We ran MACE-MPA-0 (machine-learned potential) on MnFe3Pt12 [Im-3m, no. 229] (remark: not the ground state) and found that its shear modulus (Hill average) is 95.25 GPa, its Young's modulus (Hill average) is 252.8 GPa, its elastic constant C11 is 339.2 GPa, its elastic constant C12 is 196.2 GPa, its elastic constant C44 is 115.4 GPa and its Poisson's ratio (Hill average) is 0.327.
When Co2Cu5 [R-3m] is calculated with PBEsol, the net moment is 0.45 μB/atom.